| formula | space group | system | functional | remark | result |
|---|---|---|---|---|---|
| HfSiO₄ | I4₁/amd, #141 | Cu_Hf, charge -2, spin 1/2, about C2v symmetry, nucleus: O with 1 Si at 1.63 Å and 2 Hf at 2.11 to 2.30 Å, 4.49 Å from the atom with the most spin, mean of 2 alike | PBEsol on HSE06 geometries | - | isotropic ¹⁷O hyperfine coupling a -3.17 MHz; axial ¹⁷O hyperfine coupling b (A∥ = a + 2b) -1.71 MHz; quadrupole coupling eQVzz/h of ¹⁷O -2.75 MHz; net spin on the atom (in its Voronoi cell) 0.010 electrons |
| TiN(111)/a-HfO₂/TiN(111) (+5.2 O/nm²) | - | O atom (bonded to 1 Hf at 2.09 Å and 3 Ti at 2.12 to 2.19 Å; 1.3 Å outside the electrode's outer plane) in a stack | r2SCAN meta-GGA | one small model of the interface; the stack has a lower, rebuilt form | Bader charge of O (ground state) -1.39 e |
| amorphous In-Ga-Zn-O (In:Ga:Zn = 1:2:1) | - | O atom (bonded to 1 In and 2 Ga at 1.85 to 2.20 Å), defect-free quenched configuration #8 | r2SCAN meta-GGA | such values missed their lab check; a learned potential made the glass | quadrupole coupling C_Q of ¹⁷O 6.01 MHz; field-gradient asymmetry η 0.39 |
| a shorted capacitor of polar (Pca21) HfO2 (111) between Ru(0001) electrodes | - | 6 cation planes thick, hcp Ru strained to fit the film, abrupt single-domain model, polarization counted from cubic fluorite, with 1/2 F added for each outermost cation at its top interface, polarized away from the top interface, at the interface that the polarization points toward | r²SCAN+rVV10 | not checked against measurements | distance from the film's outermost cations to the electrode's first plane 2.82 Å; buckling of the electrode's first plane 0.16 Å; Bader charge of the nearer half of the electrode -0.66 e/nm²; mean Bader charge of the film's outermost O -1.27 e; greatest height of the film's O beyond its outermost cations 0.80 Å |
| wurtzite ZnO | P6₃mc, #186 | S_O-Cu_Zn, charge +2, spin 1/2, about C1 symmetry, nucleus: S with 1 O at 1.65 Å, 1 Cu at 2.18 Å and 2 Zn at 2.38 to 2.41 Å, part of the defect, 2.18 Å from the atom with the most spin | PBEsol on HSE06 geometries | - | quadrupole coupling eQVzz/h of ³³S -41.8 MHz; net spin on the atom (in its Voronoi cell) 0.219 electrons |
| CoCp2 adsorbed on Co/Si-terminated CoSi(100) precovered with 10.2 H per nm² | - | slab cell with a surface area of 1.56 nm² | rev-vdW-DF2 | this method missed its lab check on clean surfaces; includes a transfer of charge that depends on the cell, and is probably overstated | adsorption energy (negative if bound) -1.22 eV |
| m-Hf₀.₅Zr₀.₅O₂ (011) slab in vacuum (P21/c, 8 cation layers) | - | Hf/Zr in alternate layers, double-sided adsorption, 1 NH₃ per side, cell area 38 Å² | r²SCAN on r²SCAN+rVV10 geometries | not checked against measurements; sensitive to the arrangement of H | magnitude of the difference between its faces' vacuum levels 0.03 eV |
| polar o-Hf₀.₅Zr₀.₅O₂ co-doped on the cation sublattice with Ga (3.12%) and P (3.12%) | - | stress-free, single Hf₁₅Zr₁₅GaPO₆₄ special quasirandom structure, collective polarization reversal through the nonpolar tetragonal intermediate | r2SCAN meta-GGA | the same calculation in r2SCAN+rVV10 missed its lab check; the tetragonal structure is distorted; real films switch at far lower fields | intrinsic coercive field from the path's steepest slope (forward) 30.2 MV/cm; intrinsic coercive field from the path's steepest slope (backward) 49.8 MV/cm |
| HfO2/SiO2 on Si0.75Ge0.25(001) strained to Si | - | Hf atom (bonded to 6 O at 1.92 to 2.32 Å; 0.2 Å into the amorphous SiO2 from the SiO2/HfO2 interface nearest the channel's upper face) in a stack | r²SCAN ΔSCF on HSE06 geometries | atoms' shifts narrowly missed their lab check; one small model of the interface; the alloy is an ordered stand-in; a final state kept from drawing electrons into an empty level; the frozen core made Hf's shifts 21% too large in test molecules; includes this model's interface dipole | core-level Hf 4f binding-energy shift (relative to the mean line inside the amorphous HfO2) 0.06 eV |
| face-centered cubic Pt | - | V_Pt-Sn_Pt, in the most stable geometry along its diffusion pathway | DFT (PBEsol) | this method missed its lab check | lowest principal value of the elastic dipole (positive if it expands the crystal) -6.5 eV; middle principal value of the elastic dipole (positive if it expands the crystal) -4.1 eV; highest principal value of the elastic dipole (positive if it expands the crystal) -3.9 eV |
| diffusion of the interstitial N along the coincidence interface of Al3Sc(111) with Ru(0001) | - | 3:13 coincidence cell, rotation angle 16.1°, Ru strained by 2.7% and 2.7% | RPBE | the same calculation in r2SCAN missed its lab check; an idealized interface | migration barrier (along [10-1]) 0.90 eV; migration barrier (along [-12-1]) 0.90 eV; migration barrier in the easiest direction minus the bulk's 0.00 eV; migration barrier in the easiest direction minus the bulk's, plus the segregation energy -0.59 eV |
| a Ge dangling bond (backed by three Ge) with added Cl near the interface of SiO2 on Ge(001) | - | 1.0 Å into the Ge from interface 2 | HSE06 hybrid DFT | one site in one model; the site was built around H, so may be tight; a lower structure may be missing; not checked against measurements | binding energy (positive if bound) relative to a free Cl atom (charge 0 before and after) 3.12 eV; binding energy (positive if bound) relative to a free Cl atom (Fermi level at the VBM of Ge) 3.05 eV; binding energy (positive if bound) relative to a free Cl atom (Fermi level at mid-gap of Ge) 2.71 eV; binding energy (positive if bound) relative to a free Cl atom (Fermi level at the CBM of Ge) 2.38 eV |